Simulation summary

Task: estimate the DFT (r2SCAN) result for a Ga atom (bonded to 5 O; 2.99 Å from the defect) at interstitial H (charge +1; as a hydroxyl; nearest metals In at 2.4 Å, Zn at 2.5 Å, Zn at 2.6 Å, In at 2.6 Å and Ga at 2.7 Å) in InGaZnO4 (amorphous) (remark: not checked against measurements; a learned potential made the glass; without the cell's charged background, about 0.2 eV higher per unit of positive charge; with the core hole its sign may differ).
Answer: initial-state ΔBE(Ga 1s) vs. the Ga mean in the defect-free film -0.18 eV and initial-state ΔBE(Ga 1s) vs. the same atom without the defect 0.13 eV